First-principles data

Crystal  Symmetry  Case  Theory  Computed band gap [eV]
ordered Hf₀.₅Ti₀.₅Au  P4mm  under biaxial strain of -2.25% in the (001) plane  hybrid DFT (HSE06)  0.00
Zr3Ta2AlC2  P3m1  -  HSE03+SOC  0.00
Ga₃In₂P₃S₃  Pmm2  -  DD-r2SCANH  2.43
thallium cadmium zinc fluoride (Tl₂CdZnF₆)  P4/mmm  at p = 2 GPa  PBEsol+U  3.44